LAK on r²SCAN geometries gives an O atom (bonded to 2 In and 1 Zn; 3.20 Å from the defect) at an O vacancy (charge +2; the missing O was bonded to 4 Zn; nearest metals Zn at 1.8 Å, Zn at 1.9 Å, Zn at 2.0 Å, Zn at 2.1 Å and Zn at 3.0 Å) in amorphous In-Zn oxide (In:Zn = 1:3) (remark: such values missed their lab check; a learned potential made the glass) a quadrupole coupling C_Q of ¹⁷O of 4.80 MHz.

DFT-r2SCAN predicts that an O atom (bonded to 2 In and 1 Ga; 3.25 Å from the defect) at an O vacancy holding one H (charge -1; as H on metal; the missing O was bonded to 2 In and 1 Ga; nearest metals In at 1.9 Å, In at 2.0 Å, Ga at 2.8 Å, In at 3.4 Å and In at 3.4 Å) in amorphous In-Ga mixed oxide with a molar In-to-Ga ratio of 2:1 (remark: such values missed their lab check; a learned potential made the glass; it may ionize in a larger cell; metals trap two of the electrons, and in HSE06 such forms are almost never as stable as charge +1; includes a lasting rearrangement of the glass) has a quadrupole coupling C_Q of ¹⁷O of 4.71 MHz and a field-gradient asymmetry η of 0.40.

LAK on r²SCAN geometries gives an O atom (bonded to 3 In and 1 Zn; 3.07 Å from the defect) at an O vacancy holding two H (charge 0; as two H on metals; the missing O was bonded to 3 In; nearest metals In at 1.8 Å, In at 2.3 Å, In at 2.4 Å, In at 3.1 Å and In at 3.3 Å) in amorphous In-Zn mixed oxide with a molar In-to-Zn ratio of 5:1 (remark: such values missed their lab check; a learned potential made the glass) a quadrupole coupling C_Q of ¹⁷O of 1.39 MHz.

HSE06 on r²SCAN geometries predicts that an O atom (bonded to 3 Ga; to 2 Ga and 1 Zn without the defect; 1.93 Å from the defect) at an O vacancy (charge 0; the missing O was bonded to 3 Ga; nearest metals Ga at 1.5 Å, Ga at 1.9 Å, Ga at 2.2 Å, Ga at 3.1 Å and Zn at 3.4 Å) in amorphous Ga-Zn mixed oxide with a molar Ga-to-Zn ratio of 2:1 (remark: such values missed their lab check; a learned potential made the glass; includes a lasting rearrangement of the glass) has a quadrupole coupling C_Q of ¹⁷O of 5.60 MHz.

LAK on r²SCAN geometries predicts that an O atom (bonded to 2 Ga and 1 Zn; 3.20 Å from the defect) at an O vacancy (charge 0; the missing O was bonded to 1 Ga and 2 Zn; nearest metals Ga at 1.5 Å, Zn at 1.6 Å, Zn at 2.5 Å, Ga at 3.2 Å and Ga at 3.5 Å) in amorphous Ga-Zn mixed oxide with a molar Ga-to-Zn ratio of 5:1 (remark: such values missed their lab check; a learned potential made the glass) has a quadrupole coupling C_Q of ¹⁷O of 5.41 MHz.

LAK on r²SCAN geometries predicts that an O atom (bonded to 1 In and 3 Zn; 2.54 Å from the defect) at interstitial H (charge -1; as H on metal; nearest metals In at 1.9 Å, Zn at 2.0 Å, In at 2.2 Å, In at 3.2 Å and In at 3.2 Å) in amorphous In-Zn mixed oxide with a molar In-to-Zn ratio of 1:2 (remark: such values missed their lab check; a learned potential made the glass; usually not the lowest form at this charge) has a quadrupole coupling C_Q of ¹⁷O of -2.71 MHz.

LAK on r²SCAN geometries predicts that an O atom (bonded to 3 In and 1 Ga at 2.07 to 2.57 Å) in amorphous 3:1:1 indium-gallium-zinc oxide (quenched structure 7, no defects) (remark: such values missed their lab check; a learned potential made the glass; the sign means little, as η is near 1) has a quadrupole coupling C_Q of ¹⁷O of -2.94 MHz.

HSE06 on r²SCAN geometries predicts that an O atom (bonded to 3 Ga; 3.40 Å from the defect) at an O vacancy (charge 0; the missing O was bonded to 2 Ga; nearest metals Ga at 1.4 Å, Ga at 1.6 Å, Ga at 2.7 Å, Ga at 3.6 Å and Ga at 3.6 Å) in amorphous Ga₂O₃ (remark: such values missed their lab check; a learned potential made the glass) has a quadrupole coupling C_Q of ¹⁷O of 5.69 MHz.

LAK on r²SCAN geometries predicts that an O atom (bonded to 3 In at 2.04 to 2.06 Å) in amorphous In-Zn mixed oxide with a molar In-to-Zn ratio of 2:1 (quenched structure 7, no defects) (remark: such values missed their lab check; a learned potential made the glass) has a quadrupole coupling C_Q of ¹⁷O of 4.46 MHz.

DFT-r2SCAN gives an O atom (bonded to 4 Zn; 3.17 Å from the defect) at interstitial H (charge +1; as a hydroxyl; nearest metals Zn at 2.4 Å, Zn at 2.4 Å, Zn at 2.5 Å, Zn at 2.8 Å and Zn at 2.8 Å) in amorphous In-Zn oxide (In:Zn = 1:5) (remark: such values missed their lab check; a learned potential made the glass) a quadrupole coupling C_Q of ¹⁷O of 3.80 MHz and a field-gradient asymmetry η of 0.35.

DFT-r2SCAN predicts that an O atom (bonded to 1 In and 2 Ga; 2.72 Å from the defect) at interstitial H (charge -1; as H on metal; nearest metals Ga at 1.6 Å, In at 2.6 Å, Ga at 2.7 Å, Zn at 2.7 Å and Ga at 2.8 Å) in amorphous 2:1:1 indium-gallium-zinc oxide (remark: such values missed their lab check; a learned potential made the glass; usually not the lowest form at this charge) has a quadrupole coupling C_Q of ¹⁷O of -4.86 MHz and a field-gradient asymmetry η of 0.42.

LAK on r²SCAN geometries gives an O atom (bonded to 4 In at 2.14 to 2.20 Å) in amorphous In₂O₃ (quenched structure 5, no defects) (remark: such values missed their lab check; a learned potential made the glass) a quadrupole coupling C_Q of ¹⁷O of -1.51 MHz.

HSE06 on r²SCAN geometries predicts that an O atom (bonded to 2 In, 1 Ga and 1 Zn; 3.59 Å from the defect) at interstitial H (charge -1; as a hydroxyl; nearest metals Ga at 2.6 Å, Ga at 2.6 Å, Ga at 2.8 Å, Ga at 3.4 Å and Zn at 3.4 Å) in amorphous 2:3:1 indium-gallium-zinc oxide (remark: such values missed their lab check; a learned potential made the glass; it may ionize in a larger cell; metals trap two of the electrons, and in HSE06 such forms are almost never as stable as charge +1) has a quadrupole coupling C_Q of ¹⁷O of -2.67 MHz.

LAK on r²SCAN geometries gives an O atom (bonded to 1 In, 2 Ga and 1 Zn at 1.85 to 2.15 Å) in amorphous In-Ga-Zn oxide (In:Ga:Zn = 3:2:1) (defect-free, quenched sample 4) (remark: such values missed their lab check; a learned potential made the glass) a quadrupole coupling C_Q of ¹⁷O of -3.03 MHz.

HSE06 on r²SCAN geometries gives an O atom (bonded to 3 Ga; 3.84 Å from the defect) at interstitial H (charge -1; as H on metal; nearest metals In at 1.7 Å, Ga at 2.6 Å, In at 2.7 Å, Ga at 2.8 Å and Zn at 2.8 Å) in amorphous 1:4:1 indium-gallium-zinc oxide (remark: such values missed their lab check; a learned potential made the glass; usually not the lowest form at this charge) a quadrupole coupling C_Q of ¹⁷O of 5.93 MHz.

LAK on r²SCAN geometries gives an O atom (bonded to 2 Ga and 1 Zn at 1.88 to 1.96 Å) in amorphous 2:1:3 indium-gallium-zinc oxide (quenched structure 3, no defects) (remark: such values missed their lab check; a learned potential made the glass) a quadrupole coupling C_Q of ¹⁷O of 4.70 MHz.

DFT-r2SCAN gives an O atom (bonded to 1 Ga and 2 Zn; 2.90 Å from the defect) at two interstitial H from a split H2 (charge 0; as one H on metal and a hydroxyl; the metals nearest to either H are Zn at 1.6 Å, Ga at 2.4 Å, Zn at 2.5 Å, Ga at 2.6 Å and Zn at 2.7 Å) in amorphous InGaZnO4 of low density (5.53 g/cm³) (remark: such values missed their lab check; a learned potential made the glass) a quadrupole coupling C_Q of ¹⁷O of 3.63 MHz and a field-gradient asymmetry η of 0.17.

HSE06 on r²SCAN geometries predicts that an O atom (bonded to 2 In and 1 Ga; 3.90 Å from the defect) at interstitial H (charge -1; as a hydroxyl; nearest metals In at 2.6 Å, In at 2.7 Å, In at 2.8 Å, Zn at 3.2 Å and In at 3.2 Å) in amorphous In-Ga-Zn oxide (In:Ga:Zn = 4:1:1) (remark: such values missed their lab check; a learned potential made the glass; it may ionize in a larger cell; metals trap two of the electrons, and in HSE06 such forms are almost never as stable as charge +1) has a quadrupole coupling C_Q of ¹⁷O of 5.68 MHz.

LAK on r²SCAN geometries predicts that an O atom (bonded to 1 In, 1 Ga and 2 Zn; 2.75 Å from the defect) at an O vacancy holding one H (charge -1; as H on metal; the missing O was bonded to 1 In, 1 Ga and 2 Zn; nearest metals Zn at 1.5 Å, Ga at 1.7 Å, Zn at 2.0 Å, In at 2.6 Å and Ga at 3.5 Å) in amorphous 1:3:6 indium-gallium-zinc oxide (remark: such values missed their lab check; a learned potential made the glass; metals trap two of the electrons, and in HSE06 such forms are almost never as stable as charge +1) has a quadrupole coupling C_Q of ¹⁷O of -2.15 MHz.

HSE06 on r²SCAN geometries predicts that an O atom (bonded to 1 In and 2 Ga; 2.81 Å from the defect) at an O vacancy holding one H (charge -1; as H on metal; the missing O was bonded to 3 Ga; nearest metals Ga at 2.0 Å, Ga at 2.0 Å, Ga at 2.6 Å, In at 3.2 Å and Ga at 3.3 Å) in amorphous In-Ga oxide (In:Ga = 1:2) (remark: such values missed their lab check; a learned potential made the glass; metals trap two of the electrons, and in HSE06 such forms are almost never as stable as charge +1) has a quadrupole coupling C_Q of ¹⁷O of 5.90 MHz.

HSE06 on r²SCAN geometries gives an O atom (bonded to 4 In; 3.54 Å from the defect) at interstitial H (charge +1; as a hydroxyl; nearest metals Zn at 2.5 Å, In at 2.8 Å, In at 2.9 Å, In at 3.0 Å and In at 3.0 Å) in amorphous 10:1:1 indium-gallium-zinc oxide (remark: such values missed their lab check; a learned potential made the glass; the structure isn't a minimum in HSE06; includes a lasting rearrangement of the glass) a quadrupole coupling C_Q of ¹⁷O of 0.67 MHz.

LAK on r²SCAN geometries gives an O atom (bonded to 1 Ga and 2 Zn; to 2 Ga and 2 Zn without the defect; 2.06 Å from the defect) at an O vacancy holding one H (charge +1; as H on metal; the missing O was bonded to 1 Ga and 3 Zn; nearest metals Ga at 1.8 Å, Zn at 2.3 Å, Zn at 2.4 Å, Zn at 2.5 Å and Zn at 3.6 Å) in amorphous Ga-Zn mixed oxide with a molar Ga-to-Zn ratio of 1:2 (remark: such values missed their lab check; a learned potential made the glass) a quadrupole coupling C_Q of ¹⁷O of 4.95 MHz.

HSE06 on r²SCAN geometries predicts that an O atom (neighbours Ga at 1.85 Å (which has 5 O), Ga at 1.90 Å (6 O), Ga at 1.95 Å (5 O); 3.39 Å from the defect) at an O vacancy holding one H (charge +1; as H on metal; the missing O was bonded to 1 In and 2 Ga; nearest metals Ga at 1.9 Å, In at 2.3 Å, Ga at 2.8 Å, In at 3.5 Å and In at 3.6 Å) in amorphous In-Ga mixed oxide with a molar In-to-Ga ratio of 1:1 (remark: such values missed their lab check; a learned potential made the glass) has a quadrupole coupling C_Q of ¹⁷O of 4.63 MHz and a field-gradient asymmetry η of 0.50.

LAK on r²SCAN geometries predicts that an O atom (bonded to 2 In and 1 Zn; to 3 In and 1 Zn without the defect; 3.76 Å from the defect) at interstitial H (charge -1; as a hydroxyl; nearest metals In at 2.6 Å, In at 2.6 Å, Ga at 2.7 Å, Ga at 2.8 Å and Ga at 3.0 Å) in amorphous 1:2:1 indium-gallium-zinc oxide (remark: such values missed their lab check; a learned potential made the glass; metals trap two of the electrons, and in HSE06 such forms are almost never as stable as charge +1; includes a lasting rearrangement of the glass) has a quadrupole coupling C_Q of ¹⁷O of 5.03 MHz.